Computed values

When missing O atom near the interface of amorphous SiO₂ with amorphous InGaZnO₄, atomistic model 2 (site with 1 In and 1 Si neighbors in amorphous SiO₂, 1.8 Å away from interface 2) is calculated with DFT-r2SCAN (remark: one site in one model; not converged with the cell's size; the same calculation in HSE06 missed its lab check), the effective U for charge state +1 is -0.98 eV.
When near-interface nitrogen vacancy in a-Al₂O₃/a-Si₃N₄ (site with 2 Al and 2 Si neighbors in amorphous Si₃N₄, 0.2 Å away from interface 2) is calculated with DFT-r2SCAN (remark: one site in one model; the same calculation in HSE06 missed its lab check), the effective U for charge state 0 is 0.69 eV.
We ran DFT-r2SCAN on interstitial O in amorphous InGaZnO4 (at a site where it rests at charge 0 as a peroxide ion, with O bonded to Ga at 1.88 Å, Zn at 2.07 Å, and O bonded to Zn at 2.00 Å, Zn at 2.22 Å) (remark: a learned potential made the glass; not checked against measurements, and a related check on crystals missed; a single hole may be bound too weakly; one site in one model; includes a lasting rearrangement of the glass) and found that its effective two-electron correlation energy (U_eff) is -0.43 eV.
When a Si dangling bond (backed by three Si) near the interface of SiO2 on Si(001) under 1.5% biaxial tension (0.9 Å deep in Si, measured from interface 2) is calculated with DFT-HSE06 (remark: one site in one model; this method failed its lab check), the effective U for charge state 0 is 1.07 eV.
When N on O's site in amorphous In-Zn oxide (In:Zn = 2:1) (mean over sites) is calculated with DFT-r2SCAN (remark: a learned potential made the glass; not checked against measurements, and a related check on crystals missed; a single hole may be bound too weakly), the effective two-electron correlation energy (U_eff) is 0.01 eV.
We ran DD-PBE0 on interstitial O in amorphous In-Ga-Zn-O with an In:Ga:Zn atomic ratio of 1:2:1 (at a site where it rests at charge 0 as a peroxide ion, with O bonded to In at 2.11 Å, Zn at 2.11 Å, and O bonded to Ga at 1.85 Å, In at 2.32 Å) (remark: a learned potential made the glass; not checked against measurements, and a related check on crystals missed; a single hole may be bound too weakly; one site in one model) and found that its effective two-electron correlation energy (U_eff) is -0.63 eV.
We ran DFT-HSE06 on a Si dangling bond (backed by three Si, a centre of the Pb family) near the interface of HfO₂/SiO₂ on a Si(110) substrate (0.9 Å from the bottom SiO₂/Si(110) interface (interface 4), on the Si side) (remark: one site in one model; this method failed its lab check) and found that its effective U for charge state 0 is 0.84 eV.
We ran HISS on tungsten on the hafnium site near the interface of a-HfO₂ on a-InGa₃Zn₂O₈ (0.6 Å deep in the a-HfO₂ layer measured from interface 2, bonded to 6 O) (remark: one site in one model; the same calculation in HSE06 missed its lab check) and found that its effective U for charge state +1 is 0.82 eV.
When interstitial C near the interface of SiO2 on the polar faces of 4H-SiC (2.2 Å into the amorphous SiO2 from interface 2, the C face, (000-1), of 4H-SiC against SiO2, bonded to 2 O + 1 Si at charge +2, bonded to 1 O + 2 Si at charge -2) is calculated with HISS (remark: one site in one model; includes a wider rearrangement of the stack; the same calculation in HSE06 missed its lab check), the effective U for charge state +1 is -0.21 eV, the effective U for charge state 0 is 2.37 eV and the effective U for charge state -1 is 1.45 eV.
When near-interface oxygen vacancy in a-Al₂O₃/a-InGa₃Zn₂O₈ (1.9 Å deep in the a-Al₂O₃ layer measured from interface 2, bonded to 2 Al) is calculated with TASK (remark: one site in one model; not converged with the cell's size; a lower structure may be missing; the same calculation in HSE06 missed its lab check), the effective U for charge state +1 is -1.27 eV.
When interstitial H near the a-Al₂O₃/a-InGaZn₄O₇ interface (d = 3.9 Å from interface 1 into a-Al₂O₃, bonding: 1 O (q = +1), 2 Al (q = -1)) is calculated with DFT-HSE06 (remark: one site in one model; this method missed its lab check), the effective U for charge state 0 is -3.77 eV.
We ran HISS on interstitial O in amorphous In-Ga-Zn-O with an In:Ga:Zn atomic ratio of 1:4:1 (peroxide site, bond lengths at q = 0: O(1)–Ga 1.92 Å, O(1)–Ga 1.95 Å, O(2)–Zn 2.07 Å, O(2)–In 2.25 Å) (remark: a learned potential made the glass; not checked against measurements, and a related check on crystals missed; a single hole may be bound too weakly; one site in one model) and found that its effective two-electron correlation energy (U_eff) is -0.24 eV.